Calculated properties

Formula  Symmetry  Case  Method  Remark  Result
gas-phase dissociative ionization e⁻ + MoCpCl(CO)3 → MoCpCl(CO)2⁺ + CO + 2 e⁻  -  -  r2SCAN-D4//ωB97X-D3(BJ)  not checked against measurements  minimum energy thermochemically required for the reaction at 0 K 8.55 eV
gas-phase dissociative electron attachment e⁻ + ZrCpH2 → ZrH2 + Cp⁻  -  -  PBE0-D3(BJ)//ωB97X-D3(BJ)  not checked against measurements  minimum energy thermochemically required for the reaction at 0 K 2.86 eV
amorphous InGaZnO4 with a low mass density of 5.24 g cm⁻³  -  Ga atom (neighbours O at 1.84, 1.87, 1.92, 2.07 and 2.09 Å; nearest metal Ga at 3.08 Å; 2.52 Å from the defect) at interstitial H (charge +1; as a hydroxyl; nearest metals Ga at 2.4 Å, Ga at 2.5 Å, Ga at 2.5 Å, Ga at 2.6 Å and Zn at 2.8 Å)  DFT (r2SCAN)  such values missed their lab check; a learned potential made the glass  ⁷¹Ga C_Q -19.1 MHz; ηQ 0.84
(-111)-oriented monoclinic HfO2 after surface hydroxylation (2.3 × 10¹⁴ terminal and 2.3 × 10¹⁴ bridging OH groups/cm²)  -  Si atom (in SiH3; bonded to 3 H, and to 2 O of the surface) of reacted SiH3Cl (split into SiH3 (on Hf and O) and Cl (on Hf)), coverage 0.76 × 10¹⁴ cm⁻²  PBEsol ΔSCF on r2SCAN+rVV10 geometries  not checked against measurements; other products may be lower  chemical shift of the silicon 2p3/2 binding energy relative to silicon bound to 3 H and Cl in SiH3Cl vapour -1.52 eV
unsupported (110) nanosheet comprising 8 cationic layers of m-ZrO2 (P21/c)  -  +1.5% in-plane biaxial strain, unpassivated  r2SCAN+rVV10  not checked against measurements; the k-mesh can miss a band edge  electron affinity E_vac − EC (bulk EC, avg. of both faces) 1.94 eV
*CCHO + *O → *CCO + *OH on Ru(10-15)  -  -  rev-vdW-DF2  not checked against measurements  reaction energy for separately adsorbed reactants and products 0.49 eV
F/Si(100)-(2×1) (1 ML, one F per dimer atom)  -  O atom (in C5H13AlO; bonded to C and Al, and to Si of the surface) of reacted AlMe2(OiPr) (turned into C5H13AlFO (with F from the slab, on Si)), coverage 0.85 × 10¹⁴ cm⁻²  r2SCAN on r2SCAN+rVV10 geometries  other products may be lower  initial-state Bader charge of O (no core hole) -1.45 e; O Bader charge (core-hole state, incl. hole charge) -0.87 e; number of electrons gained by the adsorbate on core-hole formation from Bader analysis, which overestimates the charge transfer 0.19
β-Ga2O3 (C2/m) with substitutional Ti_Ga at a concentration of 1.6×10²¹ cm⁻³ (4.17% of Ga sites)  -  periodically repeated neutral dopants, site with 6 O neighbors and point symmetry m, r2SCAN lattice constants of the pristine host, no SOC  TASK on r2SCAN geometries  not checked against measurements  shift of the valence band maximum on doping, referenced to the host atomic cores -0.018 eV; retained spectral weight at the valence band maximum (VBM) 99 %; titanium character of the valence band edge 0.1 %; minority-minus-majority spin splitting of the valence band maximum (VBM) -0.007 eV; host-core-aligned shift of the conduction band minimum (CBM) with doping 0.131 eV; conduction-band-edge spectral weight after doping 94 %
a polycrystalline θ-CuAl2 interconnect line with no liner  -  trench twice as deep as wide, 295 K, diffuse walls, grains as long as the conductor is wide  r2SCAN + a Boltzmann-Landauer line model  not checked against measurements; some of the line model's inputs missed their lab checks; the grain boundaries' resistance may not be converged  resistivity added by grain-boundary scattering (10 nm wide trench) 9.03 μΩ cm; resistivity added by grain-boundary scattering (20 nm wide trench) 4.52 μΩ cm
amorphous In-Ga-O with In:Ga = 1:1  -  Ga atom (bonded to 4 O; 3.82 Å from the defect) at an O vacancy (charge +2; the missing O was bonded to 3 In and 1 Ga; nearest metals In at 2.2 Å, Ga at 2.3 Å, In at 2.5 Å, In at 2.6 Å and Ga at 3.8 Å)  DFT (r2SCAN)  such values missed their lab check; a learned potential made the glass  ⁷¹Ga C_Q -21.9 MHz; ηQ 0.54
clean α-Al2O3(0001)  -  ligand transfer O* + Hhfac → O-H* + hfac*, which hands hfac to a top Al atom (originally bonded to 3 O), 1.37 nm² surface cell  rev-vdW-DF2//r2SCAN+rVV10  not checked against measurements  reaction energy from the separated reactants to the product -1.94 eV; reaction energy (from the separated reactants to the product, in the surface's lowest form found) -2.71 eV
ferroelectric LiTaO3  R3c  Ru on Li's site, with the pure elements as reservoirs  hybrid DFT (HSE06)  a hybrid suits this metal reservoir poorly; not checked against measurements  formation energy (charge -1, Fermi level at VBM) 10.09 eV